Simulation summary

## one Ti interstitial in FSG (SiOF) with 7% F, charge 0, mean over cells
r2SCAN results
remark: not checked against measurements; the glass is a bond-switching model; charge or spin leaves the guest in some cells; a lower path may be missing
migration barrier over 10 Å from the lowest-energy site: 2.23 eV

## fluorinated monoclinic HfO2(-111) with a surface F density of 18.3 × 10¹⁴ cm⁻², N atom (bonded to 2 N, and to Hf of the surface) of intact adsorbed benzotriazole, coverage 0.76 per nm²
HSE06 ΔSCF on r²SCAN+rVV10 geometries results
remark: not checked against measurements; the surface is metastable, as it has a lower form; a bond of the surface opens
core-level N 1s binding-energy shift (relative to N bonded to 2 N in gaseous benzotriazole): 1.85 eV

## clean m-ZrO2(-111), Si atom (bonded to 3 H and Si, and to O of the surface) of intact adsorbed Si2H6, coverage 0.75 per nm²
r²SCAN ΔSCF on r²SCAN+rVV10 geometries results
remark: its lab check passed, but had no case like this; at best metastable, as a reacted form is lower
Si 2p3/2 BE (vs. E_vac of the adsorbate-free surface, one-point calibration to experiment): 105.58 eV

## sinoite (Si2N2O), N_O–V_O, in its lowest form at each charge
DD-r²SCAN results
remark: not checked against measurements
trace of the relaxation volume tensor for q = +1, EF at the VBM: 8.1 Å³
relaxation volume in charge state +1 with the Fermi level at the conduction band minimum: 18.3 Å³
strain derivative of the defect formation energy, dE_f/dε, for biaxial tension in the (001) plane, q = +1, EF at the VBM: -151 meV/%
strain coefficient of the formation energy for uniaxial stress along [100], tension positive, charge state q = +1, EF = VBM: -37 meV/%

## rutile SnO2 (P42/mnm, no. 136), Al_Sn–Al_Sn, in its lowest form at each charge
HSE06 results
remark: not checked against measurements
(−/0) defect level above the top of the valence band: 0.63 eV
shift per unit pressure of the (0/-1) defect level measured from the valence band edge, ET − EV: -6 meV/GPa
∂(E_CBM − ε(0/-1))/∂P: 61 meV/GPa

## bare Nb(110), ordered monolayer of the carboxylic acid C5H10O2 (R-COOH → RCOO* + ½ H2, R = butyl), 4.34 molecules per nm², 1 per cell
BEEF-vdW on rev-vdW-DF2 geometries results
remark: not checked against measurements; a carboxylate has bent over, and binds through its carbon too
per-molecule reaction energy ΔEr (from the uncoated surface and gaseous reactant, ΔEr < 0 favorable): -2.81 eV

## reaction chd* → cyclo[CH2CHCHCHCHCH]* + H* on Ru(0001) precovered with 2.9 PF3 per nm², 1.02 nm² cell, chd: 1,3-cyclohexadiene
optB88-vdW//rev-vdW-DF2 results
remark: the same calculation in rev-vdW-DF2 missed its lab check on clean surfaces' barriers; any barrier to entering the layer is left out
ETS − E(gas-phase reactant): -2.18 eV

## CaF2 (Fm-3m), Au on Ca's site, in the growth that favours it most, with chemical potentials relative to the elements of 0 eV for Au and -9.34 eV for Ca
r²SCAN with HSE06 band edges results
remark: an unsure finite-size correction; not checked against measurements
formation energy at the VBM for charge state +3: -2.77 eV
formation energy at the VBM for charge state -3: 19.52 eV
formation energy at the VBM for charge state -4: 29.47 eV

## NbC (Fm-3m, no. 225), vacancy-mediated migration of Zn, on Nb's site, paired with a vacancy of Nb
r2SCAN results
net Bader charge of the Zn atom in the transition state: 0.91 e
local magnetic moment on Zn in the transition state: 0 Bohr magnetons
V_rel (saddle point): 4.0 Å³
closest Zn-C contact in the saddle-point configuration: 2.01 Å
closest Zn-Nb contact in the saddle-point configuration: 2.60 Å

## amorphous In2O3, O atom (bonded to 4 In at 2.17 to 2.37 Å), defect-free, quenched sample 5
HSE06 on r²SCAN geometries results
remark: such values missed their lab check; a learned potential made the glass
¹⁷O NMR quadrupolar coupling parameter C_Q: -3.00 MHz

## protolytic elimination of HF from SiF4 + H2O2 to form SiF3OOH in the gas phase
transition-state theory with Eckart tunneling on PBE0-D3(BJ)//ωB97X-D3(BJ) results
remark: the same calculation in ωB97M-V missed its lab check on rates
log10 k at 100 °C (high-pressure limit, k in cm³ molecule⁻¹ s⁻¹): -29.1
log10 k at 200 °C (high-pressure limit, k in cm³ molecule⁻¹ s⁻¹): -25.8
log10 k at 300 °C (high-pressure limit, k in cm³ molecule⁻¹ s⁻¹): -23.6
log10 k at 400 °C (high-pressure limit, k in cm³ molecule⁻¹ s⁻¹): -22.0

## amorphous gallium zinc oxide with an atomic Ga:Zn ratio of 1:5, O atom (of a hydroxyl; neighbours Zn at 1.95 Å (which has 4 O), Zn at 2.00 Å (4 O); H at 0.983 Å; 0.98 Å from the defect) at interstitial H (charge +1; as a hydroxyl; nearest metals Zn at 2.4 Å, Zn at 2.6 Å, Zn at 3.1 Å, Ga at 3.1 Å and Zn at 3.1 Å)
LAK ΔSCF on r²SCAN geometries results
remark: a learned potential made the glass; without the cell's charged background, about 0.2 eV higher per unit of positive charge
core-electron binding energy shift ΔCEBE of O 1s from the O mean in the defect-free film: 1.50 eV

## rhombohedral BaTiO3, Fe_i
DD-RSH-CAM results
remark: a lower state may be missing; a charge may not be stable; this method missed its lab check on levels
zero-phonon line for hole capture in charge state +2: 2.61 eV
lattice relaxation energy for hole capture by the +2 charge state: 1.65 eV
mean phonon energy of the q → q + 1 hole-capture transition with q = +2: 65 meV
Huang–Rhys factor (lower bound) for hole capture in the +2 charge state: 25.5
classical NMP hole-capture barrier (initial charge state +2): 0.14 eV
vertical emission energy for radiative hole capture by the +2 state: 0.96 eV

## bare GaAs(110), etch step *GaF + HF(g) → *GaF-F + H (on 1 As) (HF splitting its H-F bond; once the site has reacted with 1 HF), 1.35 nm² cell
r²SCAN+rVV10 results
remark: not checked against measurements; a higher saddle may lie on the way; the saddle covers only a later part of the step
Ea (from the adsorbed state): 0.83 eV
ETS (relative to separated reactants): -0.14 eV

## carbon-depositing step CNH* → NH* + C* on aluminum-terminated Ni2Al3(10-11)
rev-vdW-DF2 results
TS C···N distance (bond cleavage): 2.26 Å
abs(ν_imag) at the TS, rigid slab: 271 cm^-1
Bader charge on the adsorbate in the transition state (net): -3.58 e
ZPE correction to the forward barrier: -0.06 eV

## InAlP2 (P-4m2, no. 115), Ti_i
r²SCAN with HSE06 band edges results
remark: a lower state may be missing; a charge may not be stable; such peaks were too low in GaN
luminescence peak if a centre of charge +2 captures an electron radiatively: 0.78 eV

## single Ni atom adsorbed at the B step edge (triangular microfacet) of Ir(111)
r²SCAN+rVV10 results
remark: this method missed its lab check on metal adatoms; the program warned about an electronic state
adatom adsorption energy at the lower step edge, referenced to the isolated atom (negative if bound): -4.814 eV

## pristine GaN(11-20), reaction Si2H6(g) → SiH3* + SiH3* (dissociative adsorption; SiH3 goes to the N atom and SiH3 to the Ga atom) at two bonded surface atoms (bare Ga and bare N), 1.14 nm² cell
r²SCAN+rVV10 results
remark: not checked against measurements
ΔE_rxn (separated reactants → product): -2.35 eV

## amorphous gallium zinc oxide with an atomic Ga:Zn ratio of 5:1, Ga atom (bonded to 4 O at 1.82 to 1.91 Å), defect-free, quenched sample 8
HSE06 on r²SCAN geometries results
remark: such values missed their lab check; a learned potential made the glass
⁷¹Ga quadrupole coupling C_Q (eQV_zz/h): 21.7 MHz

## amorphous indium zinc oxide with an atomic In:Zn ratio of 2:1, In atom (bonded to 6 O; 2.87 Å from the defect) at an O vacancy with one H 3.1 Å away (charge -1; as H on metal; the missing O was bonded to 3 In; the metals nearest to the vacant site are In at 1.5 Å, In at 2.1 Å, In at 2.4 Å, Zn at 2.4 Å and In at 3.6 Å)
LAK on r²SCAN geometries results
remark: such values missed their lab check, which had only other elements; a learned potential made the glass; it may ionize in a larger cell; metals trap two of the electrons, and in HSE06 such forms are almost never as stable as charge +1; includes a lasting rearrangement of the glass
¹¹⁵In NQCC (C_Q): -146 MHz

## CHOH on N(CH3)2/Mo(110) at a precoverage of 4.5 N(CH3)2/nm², 1.12 nm² cell
rev-vdW-DF2 results
remark: this method missed its lab check on clean surfaces; an adsorbed state may be short-lived
adsorption energy penalty vs. the clean surface (positive = weaker binding): 0.28 eV

## Mo(NH3)Cp2 adsorbed on Mo/N-terminated β-Mo2N(001)
rev-vdW-DF2 results
remark: an adsorbate's ring lies on the surface, and has nearly left its metal
d(C–H) in the adsorbate: 1.15 Å
d(Mo–N) in the adsorbate: 2.29 Å

## amorphous indium gallium zinc oxide with an atomic ratio of In:Ga:Zn = 2:3:1, In atom (bonded to 4 O; to 5 O without the defect; 2.44 Å from the defect) at an O vacancy holding one H (charge +1; as H on metal; the missing O was bonded to 2 In and 2 Ga; nearest metals Ga at 1.9 Å, Ga at 2.2 Å, In at 2.4 Å, In at 2.4 Å and Zn at 3.5 Å)
LAK on r²SCAN geometries results
remark: such values missed their lab check, which had only other elements; a learned potential made the glass
¹¹⁵In NQCC (C_Q): 399 MHz

## beta-Ga2O3 (C2/m), S on O's site, charge +3, spin 1/2, on the O site with 3 Ga at a mean 1.91 Å, about C1 symmetry
DD-PBE0 on HSE06 geometries results
remark: this charge is never the stable one
total net spin on gallium atoms: 0.01 electrons
total net spin on oxygen atoms: 0.39 electrons
total net spin on sulfur atoms: 0.60 electrons

## amorphous In-Ga-Zn oxide (In:Ga:Zn = 1:1:2), O atom (neighbours Ga at 1.91 Å (which has 4 O), Zn at 1.94 Å (4 O), Zn at 1.99 Å (3 O), Zn at 2.13 Å (4 O); 2.28 Å from the defect) at an O vacancy (charge +2; the missing O was bonded to 1 Ga and 3 Zn; nearest metals Zn at 2.2 Å, Zn at 2.3 Å, Zn at 2.3 Å, Ga at 2.7 Å and Zn at 3.2 Å)
LAK ΔSCF on r²SCAN geometries results
remark: not checked against measurements; a learned potential made the glass; without the cell's charged background, about 0.2 eV higher per unit of positive charge
core-electron binding energy shift ΔCEBE of O 1s from the O mean in the defect-free film: 0.72 eV

## Ni(acac)2 adsorbed on Al-terminated NiAl(100), acac: acetylacetonate
detailed balance with unit sticking on RPBE//rev-vdW-DF2 results
remark: the same calculation in rev-vdW-DF2 missed its lab check on binding energies
lg(k_des/s⁻¹) at T = 200 °C: -19.4
lg(k_des/s⁻¹) at T = 300 °C: -12.2
lg(k_des/s⁻¹) at T = 400 °C: -7.3

## W (Im-3m), La migration by the vacancy mechanism, on W's site, paired with a vacancy of W
RPBE on r²SCAN geometries results
remark: the same calculation in r2SCAN missed its lab check on differences between solutes; may not be converged with the cell's size
Ea for diffusion, equilibrium cv: 4.34 eV
Q at fixed vacancy concentration: 1.10 eV

## CHCN* on Al/Ru-terminated RuAl(110)
rev-vdW-DF2 results
remark: this method missed its lab check
reaction energy to form it from the gases CH4, NH3 and H2: 3.19 eV

## non-crystalline GeSe, reaction Ge-Ge + H2S → Ge-SH + H-Ge of one molecule with one Ge-Ge bond, at one 2.6 Å bond picked for a low transition state, with the attacked Ge bonded to 2 Se and 1 Ge, and the leaving Ge to 2 Se and 2 Ge at angles of 103°, 110° and 127° to the bond
r²SCAN+rVV10 results
remark: barely checked against measurements; a learned potential made the glass; other bonds change too; probably about 0.2 eV too low, to judge by coupled cluster on molecules
ETS − E(lowest state of the molecule beside the bond): 0.51 eV

## amorphous indium gallium zinc oxide with an atomic ratio of In:Ga:Zn = 3:2:1, O atom (bonded to 1 In and 2 Zn; 2.55 Å from the defect) at interstitial H (charge -1; as a hydroxyl; nearest metals Ga at 2.5 Å, In at 2.6 Å, Zn at 2.6 Å, Zn at 3.0 Å and In at 3.1 Å)
r2SCAN results
remark: not checked against measurements; a learned potential made the glass; it may ionize in a larger cell; metals trap two of the electrons, and in HSE06 such forms are almost never as stable as charge +1; includes a lasting rearrangement of the glass; without the cell's charged background, about 0.2 eV higher per unit of positive charge; with the core hole its sign may differ
initial-state oxygen 1s core-electron binding energy minus its mean value in the film without defects: -0.14 eV
O 1s binding energy shift without final-state effects, relative to the same atom in the absence of the defect: 0.15 eV

## hydroxyl-covered (0001) face of alpha-Al2O3 bearing 15.3 bridged OH groups per square nanometre, surface O atom (bonded to 2 Al, and to Al of the adsorbate; accepting an H bond from O; 0.1 Å above the adsorbate-free surface's top heavy atom) beside the adsorbed product of the step O-AlEt2* + H2O2 → O-AlEt(OEt)* + H2O (earlier: AlEt3 monomer binds at O-H and loses Et as C2H6), coverage 0.73 per nm²
r²SCAN ΔSCF on r²SCAN+rVV10 geometries results
remark: its lab check passed, but had no case like this; the product may have lower forms
O 1s BE (vs. E_vac of the adsorbate-free surface, one-point calibration to experiment): 534.05 eV
O 1s binding energy shift relative to the substrate peak: -0.19 eV
O 1s initial-state shift vs. the substrate line: -0.46 eV
O 1s XPS shift due to final-state effects, measured from the substrate's own peak: 0.27 eV

## bare TiN film surface, (100) orientation, reaction TaCl5 → TaCl4* + Cl* (dissociative adsorption), 1.16 nm² cell
r²SCAN+rVV10 results
remark: this method missed its lab check on barriers
Ea from the adsorbed state: 1.04 eV
TS energy vs. separated reactants: -3.60 eV
Ea,rev: 1.01 eV